Simulation summary

formula; system; theory; remark; site-averaged aa component of the Ti Born effective charge tensor [e]; average Ti Born charge Z* parallel to b [e]; average Born effective charge of Ti along the c axis [e]; site-averaged aa component of the O Born effective charge tensor [e]; average O Born charge Z* parallel to b [e]; average Born effective charge of O along the c axis [e]
(110)-oriented SrTiO3/CaTiO3 perovskite superlattice; 2 and 2 cation planes in turn, stress-free, space group P-1, pseudocubic axes a ≤ b; PBEsol on r²SCAN+rVV10 geometries; not checked against measurements; 7.08; 7.06; 6.92; -3.18; -3.19; -3.15